When SiBr2CH3* → CH3* + SiBr2* on TiSi(210) (Si-term., b < c < a) is calculated with harmonic transition-state theory on rev-vdW-DF2 (remark: this method missed its lab check on barriers), the log10 kf(200 °C) in s⁻¹ is -1.6, the log10 kf(300 °C) in s⁻¹ is 0.9, the log10 kf(400 °C) in s⁻¹ is 2.7 and the log10(k_rev/s⁻¹) at 300 °C, per site at unit coverages is 6.5.